Computed values

MACE-MPA-0 (machine-learned potential) run on MgMn2PbO6 (space group R3) (remark: doubtful: this method may have relaxed the cell to another structure than the given one; without LO-TO splitting) finished: ω_max(Γ) = 465 cm^-1
PET-OMAD-S+D3(BJ) (machine-learned potential) run on SbAsTe3 (space group C2/m) (remark: without LO-TO splitting) finished: ω_max(Γ) = 180 cm^-1
MEAM (force field) run on Ni2Mn (space group P-3m1) (remark: not the ground state; doubtful; without LO-TO splitting) finished: ω_max(Γ) = 299 cm^-1
r²SCAN run on SrOsF6 (space group R-3m) (remark: without LO-TO splitting) finished: ω_max(Γ) = 648 cm^-1